Computed values

Compound & Symmetry & Case & Method & Remark & Result \\
\hline
aluminium diboride (AlB$_{2}$) & - & (10-11)-oriented film, thickness ≈ 10 Å, In substituted for the outermost Al & r²SCAN & - & electronic density of states near the Fermi level (within about 0.2 eV) 0.137 states/eV per atom \\
CoMn$_{4}$Ti$_{5}$ & P4/mmm & (110) slab, 6.2 Å thick & r²SCAN & doubtful & electronic density of states near the Fermi level (within about 0.2 eV) 0.962 states/eV per atom; electron spin polarization in an energy window around E$_{F}$ -31.56 %; maximum site-projected spin moment 3.327 Bohr magnetons \\
PtIrMg$_{4}$Si$_{2}$ & P-6m2 & (11-20) slab, 10.5 Å thick & DFT-LDA & - & electronic density of states near the Fermi level (within about 0.2 eV) 0.283 states/eV per atom \\
MoTiN & I4$_{1}$md & (110) slab, 4.4 Å thick & GGA-PBEsol & - & electronic density of states near the Fermi level (within about 0.2 eV) 1.017 states/eV per atom \\
Al$_{4}$CuPdCa$_{2}$ & Amm2 & (010) slab, 4.2 Å thick & HSE & doubtful & electronic density of states near the Fermi level (within about 0.2 eV) 0.433 states/eV per atom \\
CuAg$_{6}$ & R-3 & (10-11) slab, 14.2 Å thick & GGA-PBEsol & - & electronic density of states near the Fermi level (within about 0.2 eV) 0.289 states/eV per atom \\
CrPt & P4/mmm & (101) surface, 13.0 Å film & GGA-PBEsol & not the ground state; doubtful & electronic density of states near the Fermi level (within about 0.2 eV) 1.079 states/eV per atom \\
In$_{3}$TiZr$_{4}$ & I4/mmm & (100) slab, 8.7 Å thick & GGA-PBEsol & - & electronic density of states near the Fermi level (within about 0.2 eV) 1.100 states/eV per atom \\
Al$_{2}$Ir$_{3}$Mo & P4/mmm & (110) slab, 10.2 Å thick & vdW-DF3-opt1 & - & electronic density of states near the Fermi level (within about 0.2 eV) 0.661 states/eV per atom \\
Cu2HgGeS2Te2 & Fmm2 & - & SG4 & - & electronic density of states near the Fermi level (within about 0.2 eV) 0.116 states/eV per atom \\
Al$_{3}$Ga$_{2}$O$_{8}$ & C2/m & (100) slab, 4.5 Å thick & HSE & - & electronic density of states near the Fermi level (within about 0.2 eV) 0.384 states/eV per atom \\
CoSc$_{2}$Mg$_{2}$ & I4/mmm & (101) slab, 12.3 Å thick & r²SCAN & - & electronic density of states near the Fermi level (within about 0.2 eV) 0.595 states/eV per atom; electron spin polarization in an energy window around E$_{F}$ 13.94 %; maximum site-projected spin moment 1.381 Bohr magnetons \\
Zr5Zn & P4/mmm & (110) surface, 8.9 Å film & HSE & - & electronic density of states near the Fermi level (within about 0.2 eV) 1.222 states/eV per atom \\
CrMn2C & Cmcm & (110) surface, 10.1 Å film & GGA-PBEsol & doubtful & electronic density of states near the Fermi level (within about 0.2 eV) 0.930 states/eV per atom; electron spin polarization in an energy window around E$_{F}$ 0.77 %; maximum site-projected spin moment 3.121 Bohr magnetons \\
Ni$_{4}$PdPt$_{3}$ & P4mm & (110) slab, 7.6 Å thick & HSE & doubtful: the cells may be in different spin or electronic states, so their differences needn't come from the stated change & electronic density of states near the Fermi level (within about 0.2 eV) 0.309 states/eV per atom; electron spin polarization in an energy window around E$_{F}$ -14.43 %; maximum site-projected spin moment 1.388 Bohr magnetons \\
Al$_{2}$CuNi$_{2}$Ti & Amm2 & (010) slab, 6.3 Å thick & DFT-LDA & - & electronic density of states near the Fermi level (within about 0.2 eV) 0.735 states/eV per atom \\
ScB4 & P4/mbm & (100) surface, 3.5 Å film & r²SCAN & - & electronic density of states near the Fermi level (within about 0.2 eV) 0.240 states/eV per atom \\
Rh2CoAl & P3m1 & (11-20) surface, 4.0 Å film & HSE & - & electronic density of states near the Fermi level (within about 0.2 eV) 0.354 states/eV per atom; electron spin polarization in an energy window around E$_{F}$ -11.89 %; maximum site-projected spin moment 2.125 Bohr magnetons \\
VZr$_{2}$Se$_{6}$ & R-3 & ultrathin sheet, 2-layer & BEEF-vdW & - & electronic density of states near the Fermi level (within about 0.2 eV) 0.540 states/eV per atom; electron spin polarization in an energy window around E$_{F}$ 85.76 %; maximum site-projected spin moment 1.279 Bohr magnetons \\
Pb$_{8}$Te & - & (001)-oriented film, thickness ≈ 10 Å, Sn substituted for the outermost Pb & r²SCAN & - & electronic density of states near the Fermi level (within about 0.2 eV) 0.489 states/eV per atom \\
AuPt$_{3}$ & Pmmm & (110) slab, 11.4 Å thick & WC & - & electronic density of states near the Fermi level (within about 0.2 eV) 1.605 states/eV per atom \\
AgAl6 & I4/mmm & (001) surface, 13.7 Å film & GGA-PBEsol & - & electronic density of states near the Fermi level (within about 0.2 eV) 0.408 states/eV per atom \\
Ca4Mg3 & R-3 & (10-10) surface, 8.6 Å film & r²SCAN & - & electronic density of states near the Fermi level (within about 0.2 eV) 0.897 states/eV per atom \\
Co$_{2}$La$_{3}$Ge$_{4}$ & C2/m & (010) slab, 8.3 Å thick & BEEF-vdW & - & electronic density of states near the Fermi level (within about 0.2 eV) 0.918 states/eV per atom \\
Ni$_{2}$PtFe & I-4m2 & (100) slab, 5.4 Å thick & HSE & - & electronic density of states near the Fermi level (within about 0.2 eV) 0.332 states/eV per atom; electron spin polarization in an energy window around E$_{F}$ -19.82 %; maximum site-projected spin moment 3.482 Bohr magnetons \\
SrGa6 & P4/nbm & (101) surface, 7.2 Å film & GGA-PBEsol & doubtful & electronic density of states near the Fermi level (within about 0.2 eV) 0.450 states/eV per atom \\
ZrHfN$_{2}$ & Pmmn & - & r²SCAN & - & electronic density of states near the Fermi level (within about 0.2 eV) 0.296 states/eV per atom \\
Al$_{3}$Ir & Pnma & (110) slab, 7.8 Å thick & rMS-RPBEl & - & electronic density of states near the Fermi level (within about 0.2 eV) 0.348 states/eV per atom \\
AlAu$_{2}$ & Cmc2$_{1}$ & - & GGA-PBEsol & - & electronic density of states near the Fermi level (within about 0.2 eV) 0.273 states/eV per atom \\
HgCd$_{2}$O$_{3}$ & R-3m & (10-10) slab, 4.9 Å thick & r2SCAN+D4 & - & electronic density of states near the Fermi level (within about 0.2 eV) 0.213 states/eV per atom \\
Ga$_{4}$N$_{3}$P & R3m & - & GGA-PBEsol & - & electronic density of states near the Fermi level (within about 0.2 eV) 0.063 states/eV per atom \\
Ca$_{4}$Sr$_{2}$Ba & P3m1 & - & r²SCAN & - & electronic density of states near the Fermi level (within about 0.2 eV) 1.220 states/eV per atom \\